Computed values

Compound, Case, Functional, Remark, Result
"(100) silicon substrate, originally bare with buckled dimers in a p(2×2) pattern, that has taken up 6.8 × 10¹⁴ H atoms cm⁻²", "recoil ejection of H from the surface, kick along the outward normal to the H atom, which has 1 H-Si bond to the surface and is outermost, 1.18 nm² cell at 0 K, one trajectory after a recoil of 3.707 eV", r2SCAN molecular dynamics, -, ΔPE at 2.13 fs 1.09 eV; ΔPE at 4.92 fs 2.45 eV; ΔPE at 9.08 fs 3.10 eV; ΔPE at 15 fs 3.37 eV
pristine W(110) after an uptake of 1.2 H atoms nm⁻², "recoil ejection of WH from the surface, kick along the outward normal to the group WH as a whole with ligands that it shared with its neighbours, which has 10 W-W and 2 H-W bonds to the surface and whose W lies 1.10 Å below the highest atom, 0.85 nm² cell at 0 K, one trajectory after a recoil of 10.74 eV", r2SCAN molecular dynamics, -, ΔPE at 16.19 fs 1.17 eV; ΔPE at 33.79 fs 2.85 eV; ΔPE at 51.39 fs 4.41 eV; ΔPE at 73.39 fs 6.25 eV; ΔPE at 99.39 fs 7.79 eV; ΔPE at 131.92 fs 8.94 eV
"amorphous InGaZnO4 loaded with 12.0 nm⁻² HCl, starting from the bare surface", "recoil ejection of Ga(OH2) from the surface, kick along the outward normal to the group Ga(OH2) as a whole, which has 4 Ga-O bonds to the surface and whose Ga lies 6.90 Å below the highest atom, 1.16 nm² cell at 0 K, one trajectory after a recoil of 20.41 eV", r2SCAN molecular dynamics, "may be off, as the trajectory didn't conserve energy well; a learned potential made the glass", ΔPE at 78.57 fs 8.99 eV; ΔPE at 95.56 fs 9.11 eV; ΔPE at 122.76 fs 8.41 eV; ΔPE at 147.21 fs 8.83 eV; ΔPE at 165.12 fs 8.84 eV; ΔPE at 180.3 fs 8.62 eV
bare non-crystalline Al2O3, "one impact of a neutral 35 eV Ar atom, incident along the normal, aimed at a point 0.1 Å from the highest atom, which is O, on a line that passes 0.10 Å from O at the top and 1.49 Å from Al 0.5 Å below the top, slab at 0 K, depths below the host's highest atom, negative above it", r2SCAN molecular dynamics, "the total energy wasn't well conserved; one trajectory, not a mean; a learned potential made the glass", ΔPE at 43.5 fs 13.35 eV; ΔPE at 74.4 fs 18.30 eV; ΔPE at 156.5 fs 16.98 eV; ΔPE at 224.1 fs 13.28 eV; ΔPE at 256.2 fs 13.98 eV; ΔPE at 321.8 fs 12.25 eV